Calculated properties

We ran r2SCAN on Be2GaC (P-3m1, no. 164) and found that its √⟨v_F²⟩ is 11.77 10⁵ m/s, its plasma frequency along the a axis is 7.27 eV, its plasma frequency ωp along b is 7.27 eV and its plasma energy along the c direction is 6.93 eV.